Calculated properties

r²SCAN predicts that Pb2O4C (space group P212121, orthorhombic) has a principal EFG component Vzz at the C site of 2.93 ×10²¹ V/m² and an asymmetry parameter of the electric field gradient at C of 0.13.